Calculated properties

Within DFT-r2SCAN, the (10-10) surface of Ni2Ga3 (space group P-3m1) (ending in half a plane of Ga over NiGa) is found to have an outer atoms move out from slab middle (Ga) of -0.07 Å. The (110) surface plane of Ti3O3N2 (space group Cmcm) (top layer 2 N, then O, from the bulk band edges) was studied in DFT-r2SCAN, where its ionization energy equals 6.22 eV. A vacancy on the H sublattice in ZnC6H2O4N2·2H2O (space group P-1) (2i position, fractional coordinates 0.2, 0.75, 0.64) was studied in r2SCAN+rVV10 with HSE06 band edges (remark: further charges may be stable), where its unpaired electrons (charge +1) equals 0.00, its unpaired electrons (charge 0) equals 1 and its unpaired electrons (charge -1) equals 0.00. Within r2SCAN with HSE06 band edges, a vacancy on the Ta sublattice in Ba2LaTaO6 (space group C2/m) (remark: further charges may be stable) is found to have a unpaired electrons (charge +3) of 0.00, a unpaired electrons (charge +2) of 1, a unpaired electrons (charge -1) of 0.00, a unpaired electrons (charge -3) of 0.00, a unpaired electrons (charge -4) of 1 and a unpaired electrons (charge -5) of 0.00.